| compound | space group | case | functional | remark | result |
|---|---|---|---|---|---|
| trigonal AlWZrC | P$\bar{3}$m1, #164 | - | MACE-MPA-0 (machine-learned potential) | - | lowest optical-branch frequency at the BZ center (negative for an imaginary mode) 57.65 cm⁻¹ |
| monoclinic CdLiNaO$_{2}$ | C2/m, #12 | - | HSE06 | - | lowest optical-branch frequency at the BZ center (negative for an imaginary mode) 52.47 cm⁻¹ |
| delafossite CuGaO2 | R-3m | +0.5% biaxial strain in the (10-10) plane | r2SCAN | - | strain energy 0.702 meV per atom; avg. in-plane stress (+ = tension) 2.050 GPa |
| trigonal W$_{2}$InAlO$_{8}$ | P$\bar{3}$m1, #164 | - | MGGAC | doubtful | conduction-band effective mass 2.24 mₑ |
| tetragonal Zn$_{2}$PdMo | P4/mmm, #123 | - | HSE06 | - | K$_{0}$ 167 GPa |
| orthorhombic ZnCdSeTe | Pmm2, #25 | under biaxial strain of +2% in the (001) plane | PET-MAD-S 1.6 (machine-learned potential) | - | atomic volume 29.1 Å³ per atom |
| tetragonal TaSiP | P4/nmm, #129 | at the lattice parameters of TaSiAs | r2SCAN | - | ρ$_{ph}$(300 K) in the ab plane 50.42 micro-ohm cm; ρ$_{c}$ (phonon-limited, 300 K) 75.88 micro-ohm cm; electron-phonon coupling strength λ 0.349; electronic mean free path at T = 300 K 6.406 nm |
| rhombohedral VAuO$_{3}$ | R$\bar{3}$, #148 | - | r2SCAN+rVV10 | - | calculated VBM–CBM gap 0.69 eV |